Simulation summary

ordered MgIn₀.₇₅Ga₀.₂₅ (space group P4/mmm, tetragonal), (110) surface, 9.1 Å film | GGA-PBEsol | density of states within about 0.2 eV of the Fermi energy 0.467 states/eV per atom
MgAg₈Sn₂ (space group C2/m, monoclinic), (001) surface, 12.7 Å film | HSEsol | density of states within about 0.2 eV of the Fermi energy 0.295 states/eV per atom
NbWS₃Se (space group P2₁/m, monoclinic), atomically thin sheet, 2 layers | DFT-LDA | density of states within about 0.2 eV of the Fermi energy 0.455 states/eV per atom
ZrTi₃V₂C₆ (space group C2/m, monoclinic), (100) surface, 13.7 Å film | BLYP | density of states within about 0.2 eV of the Fermi energy 0.426 states/eV per atom
LaRu₂Si₂N (space group I4/mmm, tetragonal), (100) surface, 10.2 Å film | GGA-PBEsol | density of states within about 0.2 eV of the Fermi energy 0.443 states/eV per atom
Y₅Ir₄Ni (space group P4/mmm, tetragonal) | BEEF-vdW | density of states within about 0.2 eV of the Fermi energy 0.536 states/eV per atom
CsCl-type YAl, (110) surface, 10.1 Å film | r2SCAN+rVV10 | density of states within about 0.2 eV of the Fermi energy 0.544 states/eV per atom
BaAgGaGe2 (space group I-4m2), (100) surface, 6.9 Å film | r²SCAN | density of states within about 0.2 eV of the Fermi energy 0.383 states/eV per atom
CrPd₄ (space group I4/m, tetragonal), (110) surface, 8.6 Å film | HISS (remark: not the ground state) | density of states within about 0.2 eV of the Fermi energy 0.382 states/eV per atom | spin polarisation near the Fermi level 40.46 % | highest spin moment of any atom 3.652 μB
Sc₆IrAg₅ (space group Cmmm, orthorhombic), (010) surface, 21.4 Å film | HISS | density of states within about 0.2 eV of the Fermi energy 0.500 states/eV per atom
Ni3In4 (space group C2/m), (001) surface, 14.7 Å film | vdW-DF3-opt2 | density of states within about 0.2 eV of the Fermi energy 0.570 states/eV per atom
RhCoNiAl₃ (space group P3m1, trigonal) | r²SCAN | density of states within about 0.2 eV of the Fermi energy 0.269 states/eV per atom | spin polarisation near the Fermi level 44.80 % | highest spin moment of any atom 1.135 μB
L21 Rh₂CuSn | GGA-PBEsol | density of states within about 0.2 eV of the Fermi energy 0.393 states/eV per atom | mean Fermi speed 5.143 10⁵ m/s
Ti₄SnC₂Se (space group P-6m2, hexagonal) | r²SCAN | density of states within about 0.2 eV of the Fermi energy 0.432 states/eV per atom
La₂AuAl₆Ge₄ (space group R-3m, rhombohedral), (10-11) surface, 7.3 Å film | GAM (remark: doubtful) | density of states within about 0.2 eV of the Fermi energy 0.411 states/eV per atom
AgCu3In (space group P-1) | HSE | density of states within about 0.2 eV of the Fermi energy 0.225 states/eV per atom
TiSi2-type TiGe₂, (010) surface, 10.7 Å film | r²SCAN | density of states within about 0.2 eV of the Fermi energy 0.461 states/eV per atom
Ag₄Al₅ (space group I4/mmm, tetragonal) | r²SCAN | density of states within about 0.2 eV of the Fermi energy 0.331 states/eV per atom
SrNiGe3 (space group I4mm), (100) surface, 6.5 Å film | HSE (remark: doubtful) | density of states within about 0.2 eV of the Fermi energy 0.355 states/eV per atom
CrWN₂ (space group R3m, rhombohedral), (11-20) surface, 7.1 Å film | HSE (remark: not the ground state) | density of states within about 0.2 eV of the Fermi energy 0.200 states/eV per atom | spin polarisation near the Fermi level -30.54 % | highest spin moment of any atom 3.326 μB
La₂PdAgGe₂ (space group P-6m2, hexagonal) | r2SCAN+D3(BJ)+SOC | density of states within about 0.2 eV of the Fermi energy 0.536 states/eV per atom
ScTiNi₂ (space group P4/mmm, tetragonal), (110) surface, 6.4 Å film | DFT-LDA | density of states within about 0.2 eV of the Fermi energy 0.813 states/eV per atom
ZrPd2Ag (space group P4/mmm), (110) surface, 9.7 Å film | HSE03 | density of states within about 0.2 eV of the Fermi energy 0.366 states/eV per atom
Pt₃Ga (space group I4/mcm, tetragonal) | GGA-PBEsol | density of states within about 0.2 eV of the Fermi energy 0.517 states/eV per atom
ScNiCu (space group Cmcm, orthorhombic), (100) surface, 5.9 Å film | r2SCAN+rVV10 | density of states within about 0.2 eV of the Fermi energy 0.580 states/eV per atom
MnIr₂Al₃ (space group P4/mmm, tetragonal), (101) surface, 11.2 Å film | HSE | density of states within about 0.2 eV of the Fermi energy 0.259 states/eV per atom | spin polarisation near the Fermi level -20.76 % | highest spin moment of any atom 4.141 μB
Au₄Cu₄Ge (space group I4/mmm, tetragonal), (001) surface, 3.8 Å film | GGA-PBEsol (remark: doubtful) | density of states within about 0.2 eV of the Fermi energy 0.417 states/eV per atom
V4W3Cr (space group P4/mmm), (110) surface, 6.4 Å film | HSE | density of states within about 0.2 eV of the Fermi energy 0.769 states/eV per atom
MoNiAs (space group P-62m, hexagonal), (10-10) surface, 20.6 Å film | r²SCAN | density of states within about 0.2 eV of the Fermi energy 0.709 states/eV per atom
NiZnAl4 (space group I41/amd), (110) surface, 6.1 Å film | DFT-LDA | density of states within about 0.2 eV of the Fermi energy 0.461 states/eV per atom
Ti₃GaC (space group P4/mbm, tetragonal) | HISS | density of states within about 0.2 eV of the Fermi energy 0.407 states/eV per atom
ScHfRhZn (space group P4mm, tetragonal), (110) surface, 4.6 Å film | r²SCAN | density of states within about 0.2 eV of the Fermi energy 0.934 states/eV per atom